Calculated properties

According to PBEsol, BaS₃ (barium trisulfide) in Aea2, No. 41 (remark: without LO-TO splitting) has a highest zone-center phonon frequency of 470 cm-1. According to PBEsol, NaAuH₂ in R3̄m, No. 166 has a mean electron effective mass of 0.23 m_e. According to PBEsol, Nb₂Tl in I4/mmm, No. 139 has a volume of 19.2 Å³/atom. At the LDA level, CuGeF₆ in P1̄, No. 2 shows a largest spin moment on one atom of 0.744 μB. According to PET-OMAD-S (machine-learned potential), Ga2PN in P4/mmm (+1.2% biaxial strain in the (001) plane) has an energy relative to the unstrained cell of 3.055 meV/atom and a mean in-plane stress, positive in tension of 2.995 GPa. At the r2SCAN level, MgCd₃S₂Se₂ in R3m, No. 160 (at 3 GPa) shows a lowest optical phonon at the zone centre (negative if imaginary) of 24.19 cm⁻¹, a mean electronic relative permittivity of 5.430 and a long-wavelength refractive index (mean over directions) of 2.330. According to HSE06+D3(BJ), HfSSe in P3m1, No. 156 (at 8 GPa) has a volume of 19.6 Å³/atom. At the LDA level, Sr₄Ag in Pm3̄m, No. 221 shows a lowest optical phonon at the zone centre (negative if imaginary) of 40.48 cm⁻¹. At the HSE06 level, kyawthuite (SbBiO₄) in C2/c, No. 15 shows a lowest optical phonon at the zone centre (negative if imaginary) of 71.46 cm⁻¹. According to HSE06, Y2ZnPt3 in R-3m has a bulk modulus of 145 GPa. At the HISS+SOC level, SnPt₂S₂Se₄ in C2/m, No. 12 shows a calculated band gap of 1.25 eV. At the LAK level, LuCu₄In in F4̄3m, No. 216 shows a density of states within about 0.2 eV of the Fermi level of 0.100 states/eV per atom.